First-principles data

Q: What does BLYP give for Mo4IrRh3 (I4/mmm) (remark: doubtful: it includes the strain energy of another functional's geometry)?
A: The formation energy is -0.2 eV per atom.

Q: What does PET-OMAD-S (machine-learned potential) give for Li2B (R-3m)?
A: The formation energy is -0.1 eV per atom.

Q: What does r²SCAN+rVV10 give for Sn3Pb2SeTe4 (C2/m) (remark: doubtful: it includes the strain energy of another functional's geometry)?
A: The formation energy is -0.4 eV per atom.

Q: What does HSE give for Sc3OsRuAu (I4/mmm)?
A: The formation energy is -0.8 eV per atom.

Q: What does GGA-PBEsol give for stannite Cu2HgSnTe4?
A: The formation energy is -0.1 eV per atom.

Q: What does TPSS give for CaMgAu2Sn (I-4m2) (remark: doubtful: it includes the strain energy of another functional's geometry)?
A: The formation energy is -0.5 eV per atom.

Task: estimate the GGA-PBEsol result for In4AlPSb4 (R3m).
Answer: formation energy -0.1 eV per atom

Q: What does DFT-LDA give for HgPbSe2 (Pmc21) (remark: doubtful: it includes the strain energy of another functional's geometry)?
A: The formation energy is -0.2 eV per atom.

Task: estimate the PET-MAD-S 1.6 (machine-learned potential) result for chalcopyrite ZnGeSb2.
Answer: formation energy -0.1 eV per atom

Task: estimate the MS2 result for SrZrGe2O7 (C2) (remark: doubtful: it includes the strain energy of another functional's geometry).
Answer: formation energy -2.7 eV per atom

Task: estimate the GAM result for LiCdAlTe3 (Cm).
Answer: formation energy -0.3 eV per atom

Q: What does SevenNet-l3i5+D3(BJ) (machine-learned potential) give for HfZr4S3Se7 (P3m1)?
A: The formation energy is -1.4 eV per atom.

Q: What does r²SCAN give for TiCr2SiC4 (P3m1)?
A: The formation energy is 0.1 eV per atom.

Task: estimate the PET-OMAD-S (machine-learned potential) result for Y3SeS2 (P-3m1).
Answer: formation energy -2.1 eV per atom

Task: estimate the GGA-PBEsol result for CaRuNiSi2 (I-4m2).
Answer: formation energy -0.7 eV per atom

Task: estimate the DFT-LDA result for Cs2AgRhCl6 (Fm-3m).
Answer: formation energy -1.4 eV per atom

Task: estimate the HSE result for TaB2 (R-3m).
Answer: formation energy -0.4 eV per atom
As measured, TaB2 (P6/mmm) has a formation enthalpy of -50 kcal/mol (298 K).

Task: estimate the WC result for CsAg2F3 (Immm).
Answer: formation energy -1.6 eV per atom

Task: estimate the HSE result for Cu2Rh3Al5 (P4/mmm) (remark: doubtful: it includes the strain energy of another functional's geometry).
Answer: formation energy -0.9 eV per atom

Task: estimate the GGA-PBEsol result for CaMgSn (P63mc).
Answer: formation energy -0.6 eV per atom

Task: estimate the DFT-LDA result for CaRh2O6 (P-31m) (remark: doubtful).
Answer: formation energy -1.6 eV per atom

Task: estimate the GGA-PBEsol result for CsCN (Pmmn).
Answer: formation energy -0.2 eV per atom
Experiment gives CsCN (Pm-3m) a formation enthalpy of -27 kcal/mol (298 K).

Q: What does SOGGA11 give for Ga2AlPAs2 (Cm)?
A: The formation energy is -0.4 eV per atom.

Q: What does r²SCAN+D4 give for K3OI (Pm-3m)?
A: The formation energy is -1.5 eV per atom.